First-principles data

When LiSbS2 (space group Pmmm) (at 8 GPa) is calculated with PBEsol, the D(E) averaged from about 0.2 eV below to about 0.2 eV above EF is 0.326 states/eV per atom and the average Fermi velocity is 5.610 10⁵ m/s.